r2SCAN+rVV10 run on tetragonal Bi2 O1 Se2 (P4/nmm) finished: exfoliation energy normalised by in-plane area = 34.2 meV/Å², monolayer ionization potential = 5.243 eV, net sheet magnetisation of a free-standing layer = 0 μB per nm², theoretical smallest direct bandgap minus fundamental bandgap of an isolated layer = 0.03 eV, theoretical band gap shift of the free-standing single layer relative to the bulk = 0.14 eV
r2SCAN run on tetragonal Ag2 Mg9 Sr1 (I4_1/amd) finished: net magnetization = 0.00 μB/atom
r2SCAN, with faces that a learned potential relaxed and DFT didn't run on orthorhombic Nb2 Ni4 O9 (Pbcn) finished: 5 nm particle formation energy from slabs optimized with a machine learning potential rather than DFT = -1.872 eV per atom
r2SCAN run on Fe5Al3B2 (P4/mbm) finished: compression modulus = 153 GPa
r2SCAN run on orthorhombic Ga6 Sc5 Zr5 (Amm2) (remark: 38% if the elements aren't told apart) finished: Wulff area ratio A_{hkl}/A_total for the dominant form = 19 %
r2SCAN run on (01-15)-oriented rhombohedral Pt1 Rh1 surface (R-3m) finished: E_surf = 2.22 J/m^2
the study of a molecule's splitting in DFT (r2SCAN, on a path from the gas that only a learned potential relaxed) run on (001)-oriented tetragonal Bi1 Gd5 Ni2 surface (I4/mcm) (remark: on the Gd side of (001)) finished: activation barrier Ea for dissociative adsorption of H2(g) calculated with the r2SCAN functional = 0 eV
the study of doping limits (r2SCAN+rVV10, against HSE06's band edges) run on 8H-ZnS finished: EC − EF at the n-type doping limit = 0.26 eV, p-type pinning energy relative to the VBM = -0.36 eV, higher of the two doping limits, each measured into the gap from its band edge = 0.26 eV
r2SCANh run on TaCd8Zn7Si16P32 (I-4) finished: cell volume per atom = 20.1 Å³/atom
r2SCAN+rVV10 run on hexagonal Au1 Ga1 Mg1 (P-62m) finished: density ρ = 9.23 g/cm³, ΔE vs. competing phases = -35 meV atom⁻¹, cohesive energy Ec = 3.32 eV per atom, electronic DOS g(EF) = 0.26 per eV per atom
HSE06 run on Ce2InO2 (I4/mmm) finished: cell volume per atom = 22.9 Å³/atom
r2SCAN run on Gd3AlN (Pm-3m) finished: net magnetization = 4.36 μB/atom
r2SCAN run on cubic As1 Mg3 Rh4 (Im-3m) finished: cell volume per atom = 14.2 Å³/atom
r2SCAN+rVV10 run on (11-20)-oriented rhombohedral In1 S3 Sm1 surface (R3c) finished: E_surf = 0.72 J/m^2
r2SCAN+rVV10 run on (001)-oriented tetragonal Be1 Cd3 Te4 surface (I-42m) finished: E_surf = 0.50 J/m^2
r2SCAN run on rhombohedral Ca3 F2 Nb4 O12 (R-3m) finished: theoretical energy band gap = 3.20 eV